Task: estimate the HISS result for N on O's site in amorphous InGaZnO4 of low density (5.53 g/cm³) (at an O site originally bonded to Ga at 1.85 Å, Zn at 1.87 Å, Zn at 1.97 Å, Fermi level at the conduction band minimum, against ½N2 and ½O2) (remark: a learned potential made the glass; not checked against measurements, and a related check on crystals missed; a single hole may be bound too weakly; one site in one model).
Answer: formation energy of the defect in the 0 charge state 4.45 eV

Q: What does r²SCAN+rVV10//rev-vdW-DF2 give for MoH2Cp adsorbed on Mo(110) (remark: the same calculation in rev-vdW-DF2 missed its lab check)?
A: The reaction energy of formation from solid molybdenum, gaseous CH₄ and gaseous H₂ is 3.73 eV.

Q: What does optB88-vdW//rev-vdW-DF2 give for BOH/Ru(0001) (remark: the same calculation in rev-vdW-DF2 missed its lab check)?
A: The formation energy referenced to gas-phase BH₃, H₂O and H₂ is -2.64 eV.

Q: What does r²SCAN+rVV10//rev-vdW-DF2 give for Ir(cyclo-CCHCHCHCH)(CH₂CHCHCH₂) adsorbed on the Ir(111) surface (remark: the same calculation in rev-vdW-DF2 missed its lab check)?
A: The reaction energy of formation from solid iridium, gaseous CH₄ and gaseous H₂ is 8.36 eV.